interstitial Si inside the layer of free-standing monolayer MoSi2N4 was studied in r²SCAN+rVV10 (remark: the same atoms are lower as another defect; not checked against measurements), where its formation energy when neutral (from diamond-structure Si) equals 7.55 eV.

Within r²SCAN+rVV10, nitrogen atom replacing selenium in a free-standing GaSe monolayer (remark: not checked against measurements) is found to have a neutral defect formation energy referenced to N2 gas and solid Se of 2.16 eV.

oxygen interstitial embedded in the layer of an unsupported 2H-WSe2 monolayer was studied in r²SCAN+rVV10 (remark: not checked against measurements), where its E_f(q = 0), O2 gas reference equals -0.38 eV.

Within rev-vdW-DF2, O substituting for S in free-standing monolayer 1T-PtS2 (remark: a lower bound, as the guest's own compounds aren't counted; not checked against measurements) is found to have a neutral dopant formation energy in Pt-rich conditions with O2(g) as the O reference of -0.51 eV and a neutral dopant formation energy in S-rich conditions with O2(g) as the O reference of -0.01 eV.

Within rev-vdW-DF2, F on Se's site in free-standing monolayer 1T-SnSe2 (remark: depends on the cell's size; not checked against measurements) is found to have a neutral defect formation energy referenced to F2 gas and solid Se of -2.66 eV.

Within rev-vdW-DF2, Ge on Mo's site in free-standing monolayer 2H-MoTe2 (remark: not checked against measurements) is found to have a formation energy when neutral (from diamond-structure Ge and bcc Mo) of 3.05 eV.

free-standing monolayer h-BN hosting Sn at one B site beside one missing N atom was studied in HSE (remark: depends on the cell's size; not checked against measurements), where its formation energy when neutral (from α-Sn, α-B and N2 gas) equals 8.75 eV.

Ti substitutional at the S site of freestanding single-layer 2H-MoS2 was studied in HSE (remark: a lower bound, as the guest's own compounds aren't counted; not checked against measurements), where its E_f(q = 0), Mo-rich, μ_Ti = μ(hcp Ti) equals 0.96 eV and its E_f(q = 0), S-rich, μ_Ti = μ(hcp Ti) equals 2.42 eV.

S_int inside the layer in free-standing Janus MoSSe monolayer (2H phase) was studied in rev-vdW-DF2 (remark: the same atoms are lower as another defect; not checked against measurements), where its E_form of the neutral defect relative to bulk α-S equals 4.67 eV.

O substitutional at the Te site of freestanding single-layer 2H-WTe2 was studied in rev-vdW-DF2 (remark: not checked against measurements), where its neutral defect formation energy referenced to O2 gas and solid Te equals -2.19 eV.

carbon atom replacing chlorine in a free-standing BiOCl monolayer was studied in r²SCAN+rVV10 (remark: the same atoms are lower as another defect; not checked against measurements), where its formation energy when neutral (from graphite and Cl2 gas) equals 8.09 eV.

Within rev-vdW-DF2, Pd_Se in free-standing monolayer penta-PdSe2 (remark: not checked against measurements) is found to have a formation energy when neutral (from fcc Pd and solid Se) of 1.95 eV, a defect formation energy in the neutral charge state, Se-rich limit of 2.33 eV and a defect formation energy in the neutral charge state, Pd-rich limit of 1.76 eV.

B substituting for Sn in free-standing monolayer 1T-SnS2 was studied in rev-vdW-DF2 (remark: not checked against measurements), where its formation energy when neutral (from α-B and α-Sn) equals 1.85 eV.

N adatom on free-standing phosphorene was studied in r²SCAN+rVV10 (remark: the same atoms are lower as another defect; not checked against measurements), where its E_f(q = 0), N2 gas reference equals 1.42 eV.

Within r²SCAN+rVV10, Nb on W's site beside N on S's site in free-standing monolayer 2H-WS2 (remark: not checked against measurements) is found to have a formation energy when neutral (from bcc Nb, N2 gas, bcc W and α-S) of 0.69 eV.

a vacancy of Ga in free-standing monolayer GaTe was studied in rev-vdW-DF2 (remark: not checked against measurements), where its E_f(q = 0), referenced to bulk Ga equals 1.96 eV, its defect formation energy in the neutral charge state, Ga-rich limit equals 1.96 eV and its defect formation energy in the neutral charge state, Te-rich limit equals 1.38 eV.

Within rev-vdW-DF2, sulfur atom replacing oxygen in a free-standing SnO monolayer (remark: a lower bound, as the guest's own compounds aren't counted; not checked against measurements) is found to have a neutral defect formation energy under Sn-rich conditions, with μ_S referenced to α-S of -0.16 eV and a neutral defect formation energy under O-rich conditions, with μ_S referenced to α-S of 2.46 eV.

Within HSE, As substituting for Se in free-standing monolayer 1T-PtSe2 (remark: a hybrid suits the metal reservoir poorly; a lower bound, as the guest's own compounds aren't counted; not checked against measurements) is found to have a formation enthalpy of the neutral defect in the Pt-rich limit, with the As chemical potential set by solid As of 0.27 eV and a formation enthalpy of the neutral defect in the Se-rich limit, with the As chemical potential set by solid As of 1.05 eV.

Si substituting for S in free-standing monolayer 1T-HfS2 was studied in r²SCAN+rVV10 (remark: not checked against measurements), where its formation energy when neutral (from diamond-structure Si and α-S) equals 5.32 eV.

Within rev-vdW-DF2, the Au adatom adsorbed above the outer S atomic plane of free-standing monolayer Janus 2H-WSSe (remark: not checked against measurements) is found to have a neutral defect formation energy referenced to fcc Au of 2.50 eV.

Within HSE, an adatom of Ti on free-standing monolayer PdS2 (pentagonal) (remark: a hybrid suits the metal reservoir poorly; not checked against measurements) is found to have an E_f^0 referenced to hcp titanium of -1.04 eV.

Within rev-vdW-DF2, H adatom on a freestanding 1T-phase ZrS2 monolayer (remark: depends on the cell's size; not checked against measurements) is found to have an E_f(q = 0), H2 gas reference of 0.63 eV.

substitutional CN on the Se site in a freestanding 2H-MoSe2 monolayer was studied in r²SCAN+rVV10 (remark: not checked against measurements), where its formation energy when neutral (from graphite, N2 gas and solid Se) equals 3.22 eV.

Within HSE, germanium atom replacing indium in a free-standing InSe monolayer (remark: a lower bound, as the guest's own compounds aren't counted; not checked against measurements) is found to have a formation energy of the neutral defect under In-rich conditions, with μ_Ge referenced to diamond-structure Ge of 1.79 eV and a formation energy of the neutral defect under Se-rich conditions, with μ_Ge referenced to diamond-structure Ge of 0.50 eV.